According to r2SCAN, beta-boron suboxide has a total magnetic moment per atom of 0.00 Bohr magnetons per atom.

According to r2SCAN+rVV10, AgInO(AsO₄) in P2₁/m, monoclinic has a total magnetic moment per atom of 0.00 Bohr magnetons per atom.

At the r2SCAN level, MgTi₃B in Pm-3m, cubic shows a volume of 16.5 Å^3/atom.

According to r2SCAN+rVV10, La₃GdO in Pm-3m, cubic has a total magnetic moment per atom of 0.00 Bohr magnetons per atom.